Simulation summary

We ran optB86b-vdW on r2SCAN geometries on dissolved La in NiAl (Pm-3m) (rich limits set by the pure elements or spontaneous vacancies, ignoring other compounds) (remark: the same calculation in r2SCAN missed its lab check; this route is in doubt) and found that its activation energy for Al-vacancy-mediated diffusion at equilibrium under Ni-rich conditions, referenced to the most stable site is 1.89 eV and its activation energy for Al-vacancy-mediated diffusion at equilibrium under Al-rich conditions, referenced to the most stable site is 2.95 eV.
When hexagonal 2H-MoS2 (P63/mmc) with Mo sites 4.17% occupied by Os (7.7×10²⁰ dopants/cm³) (bulk layered crystal, periodic array of neutral dopants, at the undoped r2SCAN+rVV10 lattice, site symmetry mm2, no spin-orbit coupling) is calculated with TASK on r2SCAN+rVV10 geometries (remark: not checked against measurements; the band edge that is followed isn't the host's outermost in this method), the calculated intrinsic band gap of the host material is 1.225 eV.
We ran PBEsol ΔSCF on r2SCAN+rVV10 geometries on an In atom (bonded to 3 C, and to N of the surface) of intact adsorbed InMe3 on (10-10)-oriented β-Si3N4 with surface concentrations of 4.5 × 10¹⁴ NH2/cm² and 4.5 × 10¹⁴ NH/cm² (coverage 0.76 per nm²) (remark: its lab check passed, but had no case like this; its calibration, in a metal, may not carry over) and found that its binding energy E_b of the indium 3d5/2 level with respect to the vacuum level of the surface without adsorbates (calibrated to one measured line) is 447.99 eV.
When the isolated Mn adatom on Ru(0001) at an A step (square microfacet) is calculated with transition-state theory on r2SCAN+rVV10 with PBEsol's prefactor (remark: this method missed its lab check on barriers; the slab's magnetism may be an artefact), the single-path hop rate of a step-attached adatom along the step foot at 25 °C is 41000 s⁻¹, the single-path hop rate of a step-attached adatom along the step foot at 100 °C is 1.7e+06 s⁻¹, the single-path hop rate of a step-attached adatom along the step foot at 250 °C is 1.2e+08 s⁻¹ and the single-path hop rate of a step-attached adatom along the step foot at 400 °C is 1.2e+09 s⁻¹.
We ran r2SCAN-D4//ωB97X-D3(BJ) on the gas-phase silylation Ni(EtCp)2 + SiH4 → Ni(EtCp)(SiH3) + EtCpH (EtCpH: 1-ethylcyclopentadiene) (remark: not checked against measurements) and found that its ΔH_rxn at 298 K is 142.2 kJ/mol.
We ran PBE0-D3(BJ)//ωB97X-D3(BJ) on Al(CH3CH(CH3)O)(CH3)I(g) + HI(g) → Al(CH3CH(CH3)O)I2(g) + CH4(g) (remark: the same calculation in ωB97M-V missed its lab check on activation energies) and found that its activation enthalpy ΔH‡ at 298 K for the singlet pathway from isolated reactants is 9.5 kJ/mol.
When the reaction HCN* → CN* + H* on Ir(111) precovered with 6.8 CN per nm² (1.03 nm² cell) is calculated with rev-vdW-DF2 (remark: this method missed its lab check on clean surfaces' barriers; the barrier may be too high, as the path starts above the reactants' lowest state; the layer rearranges into a higher form than its reference, and a lower one may exist; the search may have missed a lower arrangement of the layer), the barrier height from the adsorbed reactant to the transition state is 1.89 eV, the E_TS relative to the gas-phase reactant is 0.47 eV and the change in apparent activation energy relative to the clean surface, both measured from the gas phase is 0.83 eV.
When MoO2Br2 adsorbed on Si-precovered Mo(321) with 5.4 Si atoms per nm² (1.11 nm² cell) is calculated with rev-vdW-DF2 (remark: it may split as it lands), the shortest molybdenum-molybdenum bond from adsorbate to surface is 2.55 Å, the shortest adsorbate-to-substrate Mo–Si bond distance is 2.90 Å, the shortest adsorbate-to-substrate Br–Mo bond distance is 2.67 Å, the shortest adsorbate-to-substrate O–Si bond distance is 1.68 Å, the shortest adsorbate-to-substrate O–Mo bond distance is 2.18 Å and the longest Mo–Br bond in the adsorbed species is 2.67 Å.
We ran ωB97M-V//ωB97X-D3(BJ) on the gas-phase dissociative electron attachment e⁻ + Hf(SiCl3)(NMe2)3 → Hf(SiCl3)(NMe2)2 + NMe2⁻ (remark: not checked against measurements) and found that its thermodynamic energy threshold E_thr at 0 K is 4.07 eV.
When a Ga-site vacancy adjacent to a Si dopant on a Ga site in zinc-blende GaAs (F-43m) (charge 0, spin 1, about C1 symmetry, nucleus: Ga with 4 As at 2.45 to 2.52 Å, 5.95 Å from the atom with the most spin) is calculated with DD-PBE0 on HSE06 geometries (remark: the ground state is unsure), the Voronoi atomic spin population ρ is 0.023 electrons.
We ran HSE06 on r2SCAN geometries on an O atom (bonded to 3 Zn; 3.28 Å from the defect) at interstitial H (charge +1; as a hydroxyl; nearest metals Zn at 2.4 Å, Zn at 2.5 Å, Zn at 2.5 Å, Ga at 3.0 Å and Zn at 3.0 Å) in amorphous Ga-Zn mixed oxide with a molar Ga-to-Zn ratio of 1:1 (remark: such values missed their lab check; a learned potential made the glass) and found that its ¹⁷O quadrupolar coupling constant C_Q is 5.73 MHz.
When gaseous W(iPr)Cl5 (name: pentachloro(isopropyl)tungsten) is calculated with G0W0@ωB97X-D3(BJ)//ωB97X-D3(BJ) (remark: not checked against measurements), the IE of occupied level 19, numbered from the top with degenerate levels merged is 25.2 eV and the IE of occupied level 20, numbered from the top with degenerate levels merged is 25.8 eV.
When (Hf, C)-codoped rock-salt Al0.67Sc0.33N with 2.08% of the cations replaced by Hf and 2.08% of the anions by C (stress-free, one quasi-random Al31Sc16HfCN47 cell) is calculated with HSE06 on r2SCAN+rVV10 geometries (remark: this method missed its lab check), the calculated band gap E_g (counting any defect levels) is 2.13 eV.
We ran r2SCAN molecular dynamics on the recoil ejection of H from the surface of diamond(100)-(2×1), with one H on each dimer atom (kick along the outward normal to the H atom, which has 1 H-C bond to the surface and is outermost, 1.01 nm² cell at 0 K) (remark: this method missed its lab check on differences between elements' cohesive energies; from the kinematics of one elastic head-on hit from behind, so not a sputtering threshold) and found that its lowest helium ion kinetic energy that can impart the threshold recoil is 7.44 eV, its lowest neon ion kinetic energy that can impart the threshold recoil is 26.4 eV, its lowest argon ion kinetic energy that can impart the threshold recoil is 49.8 eV, its lowest krypton ion kinetic energy that can impart the threshold recoil is 102 eV, its lowest xenon ion kinetic energy that can impart the threshold recoil is 158 eV and its lowest primary electron energy able to impart the threshold recoil is 2.19 keV.
When a Zn dopant on an Al site adjacent to a La dopant on an Al site in sapphire (Al2O3) (charge 0, spin 1/2, about C1 symmetry, nucleus: O with 3 Al at 1.85 to 1.97 Å, with the most spin) is calculated with HSE06, the principal component of A(¹⁷O) with the smallest absolute value is 26.2 MHz, the ¹⁷O principal hyperfine coupling constant (middle by magnitude) is 26.5 MHz, the largest-magnitude principal value of the ¹⁷O hyperfine tensor is -246 MHz and the core-polarisation term of the isotropic ¹⁷O HFCC is 76.7 MHz.
When H-terminated Ge(110) (one H per top Ge atom) with 0.7 HF per nm² adsorbed (1.36 nm² cell) is calculated with rev-vdW-DF2//r2SCAN+rVV10 (remark: a rebuilt layer, which a real surface needn't reach; r2SCAN+rVV10 missed its lab check on level shifts), the modification-induced vacuum level shift, measured against the potential deep inside the slab is 0.42 eV.
When an O atom (bonded to 3 Hf at 1.97 to 2.09 Å; 3.8 Å from the defect's centre; 3.2 Å into the amorphous HfO2 from the other interface) at an O vacancy (charge +1; spin moment 1 μB; 5.5 Å into the amorphous HfO2 from the interface) in a stack of amorphous HfO2 on amorphous SiO2 is calculated with PBEsol ΔSCF on HSE06 geometries (remark: atoms' shifts narrowly missed their lab check; one small model of the interface; the mean of any spin-split line), the O 1s core-level shift (CLS) referenced to the same atom in the defect-free cell is 0.26 eV.
We ran rev-vdW-DF2 on an ordered monolayer of the carboxylic acid C7HF5O2 (R-COOH → RCOO* + ½ H2, R = pentafluorophenyl) on bare Cu(100) (3.94 molecules per nm², 2 per cell) and found that its average number of bonds to the surface is 2.5 per molecule and its mean molecule–substrate oxygen–copper bond distance is 2.04 Å.
We ran r2SCAN+rVV10 on the reaction P-O + HBr → P-Br + H-O of one molecule with one P-O bond in phosphosilicate glass (P/Si molar ratio 0.125, simulated as Si32P4O74) (at one 1.56 Å bond picked as typical, with the attacked P bonded to 4 O, and the leaving O to 1 P and 1 Si at an angle of 127° to the bond, in the product) (remark: the glass is a bond-switching model) and found that its Bader charge on the attacked P atom is 3.29 e, its Bader charge of the leaving oxygen is -1.49 e, its Bader effective charge of the Br atom originating from the molecule is -0.35 e and its Bader charge q(H) of the transferred atom is 0.68 e.
We ran PBEsol (partly with r2SCAN force constants) + T-matrix and Boltzmann transport on Mo on In's site in bixbyite In2O3 (Ia-3) (C2-symmetric In site, charge +2, 1 unpaired electron, no free-carrier scattering, 1e20 defects/cm³) (remark: the same calculation in r2SCAN missed its lab check on dopants that give free carriers; leaves out scattering by the defect's spin or reorientation; the force constants are rough; sensitive to a small gap between the defect's levels) and found that its average mass-only phonon-defect scattering rate at 0.5 THz is 0.00046 ns⁻¹, its average mass-only phonon-defect scattering rate at 1 THz is 0.0074 ns⁻¹, its average mass-only phonon-defect scattering rate at 1.5 THz is 0.039 ns⁻¹, its average mass-only phonon-defect scattering rate at 2 THz is 0.14 ns⁻¹, its average mass-only phonon-defect scattering rate at 3 THz is 0.98 ns⁻¹ and its average mass-only phonon-defect scattering rate at 4 THz is 3.3 ns⁻¹.
We ran rev-vdW-DF2 on the reaction Ti(N(CH3)2)2Cl2(g) + 4 SiH4(g) → TiSi2(s) + 2 CH3NCH2(g) + 2 SiH3Cl(g) + 6 H2(g) (remark: this method missed its lab check, putting depositions too far uphill) and found that its reaction energy (electronic) is 2.58 eV, its reaction free energy at 200 °C with each gas at 1 bar is -0.75 eV, its reaction free energy at 300 °C with each gas at 1 bar is -1.34 eV and its reaction free energy at 400 °C with each gas at 1 bar is -1.95 eV.
When gaseous VF5 in the saturated vapor over solid VF5 (chain structure, space group Pnma, 8 formula units per primitive cell) is calculated with r2SCAN+rVV10//rev-vdW-DF2 (remark: the same calculation in rev-vdW-DF2 missed its lab check on differences between like compounds; melting and decomposition are ignored), the mole fraction at the temperature giving a vapor pressure of 1 Torr is 1.
When a Zn atom (bonded to 3 O at 1.85 to 1.96 Å) in amorphous In-Ga-Zn oxide (In:Ga:Zn = 2:3:1) (defect-free, quenched sample 3) is calculated with r2SCAN with semicore states (remark: such values missed their lab check; a learned potential made the glass), the zinc-67 quadrupolar coupling C_Q is 50.1 MHz.
We ran PBEsol on HSE06 geometries on a Fe dopant on an Al site in wurtzite AlN (P63mc) (charge +1, spin 2, about C3v symmetry, nucleus: N with 1 Fe at 1.89 Å and 3 Al at 1.95 Å, 1.89 Å from the atom with the most spin) and found that its ¹⁴N isotropic hyperfine coupling constant is 0.12 MHz, its ¹⁴N dipolar HFCC A_dip (A∥ = A_iso + 2A_dip) is -1.84 MHz, its ¹⁴N quadrupole coupling constant e²qQ/h is 2.83 MHz and its Voronoi atomic spin population ρ is 0.024 electrons.